PBEsol run on anatase hafnium(IV) oxide (I41/amd, no. 141) finished: formation enthalpy = -3.65 eV/atom [measured: HfO2 (phase not stated): formation enthalpy -271.5 kcal/mol (298 K)]